Computed values

- AgScTe2 [R-3m, No. 166]: r2SCAN meta-GGA ΔHf -0.87 eV per atom